DFT results

r²SCAN predicts that bulk SiGe (F-43m) in which 1.56% of the silicon sites are occupied by lead (impurity density 3.7×10²⁰ cm⁻³) (ordered alloy host, periodically repeated neutral impurities of -43m point symmetry, r2SCAN lattice of the dopant-free host) (remark: not checked against measurements) has an average first-shell distance around lead of 2.615 angstrom, a distance of Pb from the ideal lattice position of 0.00 angstrom and an average nearest-neighbor distance of the replaced atom in the undoped crystal of 2.402 angstrom.

r²SCAN predicts that Pb-doped GaAs (F-43m, 6.25% of Ga sites substituted, 1.4×10²¹ cm⁻³) (ordered neutral dopants, r2SCAN lattice parameters of the pristine host, site symmetry -43m) (remark: not checked against measurements) has an average first-shell distance around lead of 2.725 angstrom, a distance of Pb from the ideal lattice position of 0.00 angstrom, a total moment μ_tot per dopant of 0.68 Bohr magnetons and an average nearest-neighbor distance of the replaced atom in the undoped crystal of 2.454 angstrom.